monoclinic Sc5InN6 (C2/m, monoclinic)
functional: PBEsol
remark: doubtful
static dielectric constant: 48